First-principles data

[DFT-PBEsol] orthorhombic Nb2CoNi3Si4 [C222, orthorhombic]: mean distance from Co to its 4 nearest neighbours = 2.215 Å
[DFT-r2SCAN] tetragonal Cs2SeCl4Br2 [I4/mmm, tetragonal]: static dielectric constant = 6.9
[DFT-PBEsol] hexagonal Ag5In [P-62m, hexagonal]: density of states within about 0.2 eV of the Fermi level = 0.275 states/eV per atom, shear modulus (Hill average) = 29.05 GPa, Young's modulus (Hill average) = 80.12 GPa, elastic constant C11 = 154.1 GPa, elastic constant C12 = 104.9 GPa, elastic constant C13 = 74.87 GPa
[DFT-PBEsol] tetragonal TiCuAl3 [I4mm, tetragonal]: bulk modulus = 113 GPa
[DFT-r2SCAN] monoclinic MgCd2ZnTe4 [Cm, monoclinic]: theoretical band gap = 1.56 eV
[DFT-PBEsol] monoclinic In3AlN2As2 [Cm, monoclinic], at the lattice parameters of Ga3AlN2As2: lowest optical phonon at the zone centre (negative if imaginary) = 32.12 cm⁻¹
[PET-OMat-S (machine-learned potential)] tetragonal GaAl2N3 [I-4m2, tetragonal], +0.8% uniaxial deformation along [100]: volume = 11.1 Å³ per atom
[DFT-PBEsol] orthorhombic LaNiAl2 [Cmcm, orthorhombic]: density of states within about 0.2 eV of the Fermi level = 0.616 states/eV per atom, shear modulus (Hill average) = 42.87 GPa, Young's modulus (Hill average) = 109.8 GPa, Poisson's ratio (Hill average) = 0.280, longitudinal speed of sound in a polycrystal = 5.088 km/s, transverse speed of sound in a polycrystal = 2.811 km/s
[HISS] fluorite-type LuH2 [Fm-3m]: density of states within about 0.2 eV of the Fermi level = 0.155 states/eV per atom, mean Fermi velocity = 9.012 10⁵ m/s
[MS-PBEl] rhombohedral CoNi3 [R-3m, rhombohedral], (0001) in-plane biaxial strain of +2.4%, no out-of-plane cell relaxation: density of states within about 0.2 eV of the Fermi level = 1.000 states/eV per atom, mean Fermi velocity = 3.496 10⁵ m/s, spin polarisation near the Fermi level = -68.80 %, largest spin moment on one atom = 1.786 μB [measured: unstrained CoNi3 (Fm-3m): ordered moment 1.9 μB (for Co, neutron diffraction)]
[DFT-PBEsol] Y2W2Se9 [P-1]: formation energy = -0.71 eV per atom
[DFT-PBEsol] Nb2PdPt5 [C222]: density of states within about 0.4 eV of the Fermi level = 0.550 states/eV per atom, shear modulus (Hill average) = 116.3 GPa, Young's modulus (Hill average) = 305.7 GPa, highest zone-centre vibration of the computed cell = 199.5 cm⁻¹, energy of mixing from NbPd3 and NbPt3 in the I4/mmm structure = -8.062 meV/atom, Poisson's ratio (Hill average) = 0.314